Simulation summary

At the r²SCAN on PBEsol geometries level, random vacancies on the N sublattice of cubic tantalum nitride (Fm-3m, #225) (concentration 24% on the nitrogen sublattice, 12.0 per 100 sites overall) (remark: the perfect host distorts too) shows an approximate Ta share of the projected DOS at the Fermi level of 90 % and an approximate N share of the projected DOS at the Fermi level of 10 %.